{"compound": "AuHg2CsSi2Te6 (011) surface", "space_group": "P2/c, #13", "method": "r2SCAN+rVV10", "specific surface energy [J m⁻²]": 0.2}
{"compound": "Ru4Zn2Si3", "space_group": "I4/mmm", "system": "(001) surface", "method": "r²SCAN", "specific surface energy [J m⁻²]": 1.0}
{"compound": "GeMoO4 (010) surface", "space_group": "Cmmm, #65", "method": "r2SCAN+U", "specific surface energy [J m⁻²]": 1.3}
{"compound": "B2 InPd (111) surface", "method": "r²SCAN", "specific surface energy [J m⁻²]": 1.0}
{"compound": "TaMn2Cu3Rb6Se4S8 (012) surface", "space_group": "Fddd, #70", "method": "r²SCAN", "specific surface energy [J m⁻²]": 0.2}
{"compound": "SnBa3O (11-21) surface", "space_group": "P63/mmc, #194", "method": "r2SCAN+rVV10", "specific surface energy [J m⁻²]": 0.7}
{"compound": "Hf3GeSi5 (021) surface", "space_group": "Cmcm, #63", "method": "r²SCAN", "specific surface energy [J m⁻²]": 1.3}
{"compound": "Ru2SmSi2 (101) surface", "space_group": "P4/nmm, #129", "method": "r²SCAN", "specific surface energy [J m⁻²]": 1.8}
{"compound": "Tc2VGe (311) surface", "space_group": "Fm-3m, #225", "method": "r2SCAN+rVV10", "specific surface energy [J m⁻²]": 3.0}
{"compound": "PaLaO4 (01-12) surface", "space_group": "R-3m, #166", "method": "GGA-PBEsol", "specific surface energy [J m⁻²]": 0.8}
{"compound": "GaSr3Sb3 (230) surface", "space_group": "P21/c, #14", "method": "r2SCAN+rVV10", "remark": "may be polar", "specific surface energy [J m⁻²]": 0.6}
{"compound": "GaCuTiGe (011) surface", "space_group": "Pmmm, #47", "method": "r²SCAN", "specific surface energy [J m⁻²]": 1.3}